Calculated properties

r²SCAN+U run on Na3Co(CO3)(PO4) (P21) finished: average Bader charge of Na = 0.89 e, average Bader charge of Co = 1.45 e, average Bader charge of C = 2.34 e, average Bader charge of P = 3.87 e, average Bader charge of O = -1.48 e